polar o-HfO2 with 6.25% of the cations replaced by Sn, fully relaxed, single Hf30Sn2O64 SQS
functional: DFT-LDA
remark: not checked against measurements
calculated band gap Eg (counting any defect levels): 3.8 eV

glassy In2O3, O atom (neighbours In at 2.13 Å (which has 5 O), In at 2.24 Å (5 O), In at 2.29 Å (5 O), In at 2.52 Å (6 O); 2.71 Å from the defect) at an O vacancy (charge +2; the missing O was bonded to 3 In; nearest metals In at 2.2 Å, In at 2.4 Å, In at 2.6 Å, In at 3.2 Å and In at 3.6 Å)
functional: HSE06 ΔSCF on r2SCAN geometries
remark: not checked against measurements; a learned potential made the glass; without the cell's charged background, about 0.2 eV higher per unit of positive charge
EB(O 1s) − ⟨EB(O 1s, defect-free film)⟩: 0.23 eV

otherwise H-covered Si(001)-(2×1) with SB steps (nonrebonded), reaction Si3H8(g) → Si2H5* + SiH3* (dissociative adsorption) at two neighbouring atoms of a step's edge (bare Si and bare Si), 4.73 nm² slab cell
functional: transition-state theory on RPBE//r2SCAN+rVV10
remark: r2SCAN+rVV10 missed its lab check on barriers; a spin crossing wasn't calculated
log10 of the number of barrier crossings per second per free site from the gas at 1 Torr, 400 °C: -8.8
log10 of the number of barrier crossings per second per free site from the gas at 1 Torr, 600 °C: -6.6
log10 of the number of barrier crossings per second per free site from the gas at 1 Torr, 800 °C: -5.2
log10 of the number of barrier crossings per second per free site from the gas at 1 Torr, 1000 °C: -4.2

Cu4RbSe3 (P4/mmm, no. 123), geometry optimized at the r²SCAN level
functional: HSE06 + Boltzmann transport with a constant mean free path
remark: the same calculation in r2SCAN missed its lab check; so anisotropic that a polycrystal's value can lie far from the mean
initial slope dρ_H/dB of the ordinary Hall resistivity for B ∥ a at 295 K (negative if electron-like): 12.9 ×10⁻¹⁰ m³/C
ordinary Hall resistivity per unit field ρH/B at 295 K for weak B along c (negative for electron-like conduction): 8.04 ×10⁻¹⁰ m³/C
directionally averaged low-field Hall coefficient R0 at T = 295 K: 11.3 ×10⁻¹⁰ m³/C